First-principles data

- Sn2GeTeSe3 (space group P1), P1 order with 46% unlike pairs: HSE (remark: doubtful: it includes the strain energy of another functional's geometry) total-energy difference E − E(ordered Cm) -11.19 meV atom⁻¹
- Al2Ga2N2PAs (space group Pm): DFT-LDA (remark: doubtful: it includes the strain energy of another functional's geometry) total-energy difference E − E(ordered Cm) -1.268 meV atom⁻¹
- HfS$_2$Se$_2$Zr (space group #1): HSE (remark: doubtful: it includes the strain energy of another functional's geometry) total-energy difference E − E(ordered Cm) 0.050 meV atom⁻¹
- Cd$_2$Mg$_2$S$_5$Zn (space group #1), P1 ordered phase, 55% dissimilar pairs: sX-LDA (remark: doubtful: it includes the strain energy of another functional's geometry) total-energy difference E − E(ordered Cm) -0.761 meV atom⁻¹
- BaAg2SiS3Se (space group P21): rSCAN (remark: doubtful: it includes the strain energy of another functional's geometry) total-energy difference E − E(ordered Cm) 0.036 meV atom⁻¹
- AgAlCd$_2$Se$_4$ (space group #1), P1 ordered phase, 58% dissimilar pairs: MS2 (remark: doubtful: it includes the strain energy of another functional's geometry) total-energy difference E − E(ordered Cm) -11.25 meV atom⁻¹
- MoW3Rh8 (space group Pm): MACE-MPA-0 (machine-learned potential) total-energy difference E − E(ordered Cm) 0.025 meV atom⁻¹
- BiSbSn$_2$Te$_5$ (space group #1), P1 ordered phase, 67% dissimilar pairs: LAK (remark: doubtful: it includes the strain energy of another functional's geometry) total-energy difference E − E(ordered Cm) 4.797 meV atom⁻¹
- Hf$_2$N$_4$NbV (space group #2), P$\bar{1}$ ordered phase, 60% dissimilar pairs: PET-MAD-S 1.6 (machine-learned potential) total-energy difference E − E(ordered Cm) -1.429 meV atom⁻¹
- PbTaNbO6 (space group P-1), P-1 order with 67% unlike pairs: HSE total-energy difference E − E(ordered Cm) 1.525 meV atom⁻¹
- Hg$_3$Se$_2$Sn$_3$Te$_4$ (space group #12), C2/m ordered phase, 33% dissimilar pairs: MS0 (remark: doubtful: it includes the strain energy of another functional's geometry) total-energy difference E − E(ordered Cm) 4.273 meV atom⁻¹
- CdCu$_2$SeSnTe$_3$ (space group #39): GGA-PBEsol total-energy difference E − E(ordered Cm) 1.640 meV atom⁻¹
- AsCu$_3$S$_3$Se (space group #40): r²SCAN-L (remark: doubtful: it includes the strain energy of another functional's geometry) total-energy difference E − E(ordered Cm) 3.184 meV atom⁻¹
- SeTeZr (space group #1), P1 ordered phase, 54% dissimilar pairs: r²SCAN (remark: doubtful: it includes the strain energy of another functional's geometry) total-energy difference E − E(ordered Cm) 23.16 meV atom⁻¹
- HfNbSi$_2$TaW (space group #38): HSE (remark: doubtful: it includes the strain energy of another functional's geometry) total-energy difference E − E(ordered Cm) 0.472 meV atom⁻¹
- B$_2$BaNa$_2$O$_6$Sr (space group #12), C2/m ordered phase, 60% dissimilar pairs: SCAN+rVV10 (remark: doubtful: it includes the strain energy of another functional's geometry) total-energy difference E − E(ordered Cm) -2.564 meV atom⁻¹
- SrVSbO6 (space group P-1), P-1 order with 67% unlike pairs: PBEsol+U (remark: doubtful: it includes the strain energy of another functional's geometry) total-energy difference E − E(ordered Cm) -3.718 meV atom⁻¹
- Ag$_2$CdSSe$_3$Sn (space group #39): GGA-PBEsol total-energy difference E − E(ordered Cm) 35.32 meV atom⁻¹
- MgS$_2$Zn (space group #6): r²SCAN total-energy difference E − E(ordered Cm) 3.042 meV atom⁻¹
- CaNbVO6 (space group P-1), P-1 order with 33% unlike pairs: Hartree-Fock (remark: doubtful: it includes the strain energy of another functional's geometry) total-energy difference E − E(ordered Cm) -20.23 meV atom⁻¹
- Ru2PdNiSiGe3 (space group Pm): GGA-PBEsol (remark: doubtful: a label or description may not fit the structure that was computed) total-energy difference E − E(ordered Cm) -0.246 meV atom⁻¹
- SSe$_3$Si$_2$ (space group #12), C2/m ordered phase, 0% dissimilar pairs: HSE06+D3 total-energy difference E − E(ordered Cm) 0.440 meV atom⁻¹
- BeSe$_2$Zn (space group #9): r²SCAN total-energy difference E − E(ordered Cm) 0.048 meV atom⁻¹
- Li2HgGeS3Se (space group P1), P1 order with 67% unlike pairs: HSE total-energy difference E − E(ordered Cm) 2.830 meV atom⁻¹
- Pt10NiPd (space group P2/m): EAM (force field) (remark: doubtful: the cells may differ in a second way, such as a distortion that only some of them made, so their differences needn't come from the stated change) total-energy difference E − E(ordered Cm) 53.86 meV atom⁻¹
- Co$_2$FeNi$_2$Pt (space group #38), Amm2 ordered phase, 57% dissimilar pairs: OFR2 (remark: doubtful: it includes the strain energy of another functional's geometry) total-energy difference E − E(ordered Cm) -4.020 meV atom⁻¹
- Cu$_2$In$_2$MgS$_5$ (space group #9): GGA-PBEsol total-energy difference E − E(ordered Cm) -1.121 meV atom⁻¹
- PtPdSe3S (space group P1): MACE-MPA-0 (machine-learned potential) (remark: doubtful: it includes the strain energy of another functional's geometry) total-energy difference E − E(ordered Cm) 1.950 meV atom⁻¹
- Ge$_4$Pt$_2$Ta$_3$Zr (space group #1), P1 ordered phase, 50% dissimilar pairs: r²SCAN+D3(BJ)-ATM (remark: doubtful: it includes the strain energy of another functional's geometry) total-energy difference E − E(ordered Cm) 12.04 meV atom⁻¹
- HfSi$_8$Zr$_3$ (space group #2): DFT-LDA (remark: doubtful: it includes the strain energy of another functional's geometry) total-energy difference E − E(ordered Cm) 0.136 meV atom⁻¹
- ZrTi2Pt2NiGe3 (space group P1), P1 order with 50% unlike pairs: HSE total-energy difference E − E(ordered Cm) -3.411 meV atom⁻¹
- Cu$_2$GeHgSe$_3$Te (space group #38): r²SCAN total-energy difference E − E(ordered Cm) 6.883 meV atom⁻¹